Q: What does HSE06 (partly with r²SCAN force constants) + T-matrix and Boltzmann transport give for Hf on Zn's site in ZnInGaO4 in R3m (ordered model, charge +2, no free-carrier scattering, 1e20 defects/cm³, averaged over directions) (remark: the same calculation in r2SCAN missed its lab check on dopants that give free carriers; the defect's scattering is probably a little low; the real, disordered material conducts heat much less well)?
A: The lattice thermal conductivity κL at 300 K for a boundary mean free path of 20 nm is 4.98 W/mK, the lattice thermal conductivity κL at 300 K for a boundary mean free path of 100 nm is 8.24 W/mK and the lattice thermal conductivity κL at 300 K for a boundary mean free path of 1000 nm is 13.6 W/mK.